Q: What does HISS give for Tc on Si's site in beta-Si3N4 [P63/m] (net spin 1 μB at charge 0 and 0 μB at charge -1) (remark: such barriers missed their lab check, and real ones can be far lower)?
A: The classical barrier to electron trapping by the defect in charge state 0, from configuration-coordinate curves is 2.10 eV and the Marcus barrier height for electron trapping at the defect with charge 0 is 2.01 eV.

Task: estimate the HSE06 on r²SCAN+rVV10 geometries result for perovskite BaTiO₃ with 4 K for Ba and 4 Nb for Ti per 8 formula units (one quasi-random cell, stress-free) (remark: not checked against measurements).
Answer: energy of formation from the perovskites, 0.5 BaTiO₃ + 0.5 KNbO₃ 52.4 meV per formula unit

Task: estimate the r²SCAN+rVV10 on rev-vdW-DF2 geometries result for an ordered monolayer of the carboxylic acid C13H10O2 (R-COOH → RCOO* + ½ H2, R = biphenyl-4-yl) on bare Ir(111) (remark: not checked against measurements; a thicker slab probably binds a little more strongly; a small difference, which magnifies errors).
Answer: energy change per molecule added on taking the packing density from 3.93 to 4.49 per nm² (negative if energy is released) -1.9 eV and energy change per molecule added on taking the packing density from 4.49 to 5.24 per nm² (negative if energy is released) -1.4 eV

Q: What does r²SCAN+rVV10 give for a single Zr adatom on monolayer WS₂ (remark: this method missed its lab check on metal adatoms; the adatom is metastable, as it's lower once it enters or rearranges the surface)?
A: The adatom adsorption energy, E_ads = E(slab+atom) − E(slab) − E(atom) is -2.210 eV.

Q: What does HISS give for O_i near the a-ZrO₂/a-Al₂O₃ interface (4.4 Å into the amorphous ZrO2 from interface 2, bonded to 2 O + 1 Zr at charge +2, bonded to 3 Zr at charge -2) (remark: one site in one model; the glass itself may hold the carrier; the same calculation in HSE06 missed its lab check)?
A: The ε(+2/+1) − E_VBM, a-ZrO₂ is 0.77 eV.

Task: estimate the DFT (r2SCAN) result for In on P's site near the interface of pseudomorphic In0.5Ga0.5As on InP(001) (5.2 Å into the InP from interface 1, at a site bonded to 4 In) (remark: one site in one model; the same calculation in HSE06 missed its lab check).
Answer: defect effective U parameter centered on charge state 0 0.31 eV and defect effective U parameter centered on charge state -1 0.41 eV

Task: estimate the DFT (r2SCAN) result for polar orthorhombic (Pca21) ZrO2 with Ga on 6.25% of the cation sites and compensating vacancies on 1.56% of the O sites ((001) film at -3% biaxial strain, one quasi-random Zr30Ga2O63 cell, uniform polarization reversal through the tetragonal structure) (remark: the same calculation in r2SCAN+rVV10 missed its lab check; real films switch at far lower fields).
Answer: intrinsic switching field from the maximum slope of the energy path, forward 9.8 MV/cm and intrinsic coercive field from the maximum slope of the switching path, backward 6.5 MV/cm

Q: What does rev-vdW-DF2 give for the reaction Ti(C6H6)2* → Ti(cyclo[CCHCHCHCHCH])(C6H6)* + H* on N/Ti-terminated TiN(100) (remark: this method missed its lab check; the barrier may be too low, as DFT didn't follow the whole path)?
A: The activation energy from the adsorbed reactant is 1.03 eV and the ETS relative to the gas-phase reactant is 0.10 eV.

Task: estimate the DD-r²SCAN result for a pair made of a Sc dopant on a Mg site and a Li dopant on a Mg site in magnesium oxide (in its lowest form at each charge) (remark: not checked against measurements).
Answer: P_min (q = 0), lowest principal value of the elastic dipole tensor Pij (P > 0 for expansion) 3.4 eV, middle principal value of the elastic dipole tensor Pij at q = 0 (positive = expands the crystal) 3.8 eV and largest eigenvalue of the defect force-dipole tensor at charge 0 (positive when the defect expands the lattice) 4.1 eV

Q: What does rev-vdW-DF2 give for an ordered monolayer of the sulfonic acid C8H18O3S (R-SO3H → RSO3* + H*, R = octyl, H* on a surface anion) on bare tetragonal SrTiO3(001), TiO2-ended (2.2 molecules per nm², 2 per cell) (remark: this kind of calculation missed its lab check; such changes were mostly too negative)?
A: The change in work function after coating, taken as the vacuum-level step with band bending neglected is -0.08 eV.

Q: What does LAK on r²SCAN geometries give for an O atom (bonded to 2 In and 1 Ga; 3.15 Å from the defect) at interstitial H (charge -1; as a hydroxyl; nearest metals Ga at 2.5 Å, Ga at 2.6 Å, Ga at 2.6 Å, In at 2.8 Å and In at 2.8 Å) in amorphous In-Ga-Zn-O (In:Ga:Zn = 3:2:1) (remark: such values missed their lab check; a learned potential made the glass; it may ionize in a larger cell; metals trap two of the electrons, and in HSE06 such forms are almost never as stable as charge +1; includes a lasting rearrangement of the glass)?
A: The nuclear quadrupole coupling constant C_Q of ¹⁷O is 4.60 MHz.

Q: What does DD-r²SCAN give for a Ge dopant on a Hf site in HZO [Pc] (net spin 1 μB at charge -1 and 0 μB at charge -2) (remark: one charge is never the lowest (negative U))?
A: The generalized coordinate change ΔQ, charge states -1/-2 is 2.21 amu^½ Å and the peak atomic displacement for the -1/-2 charge-state pair is 0.16 Å.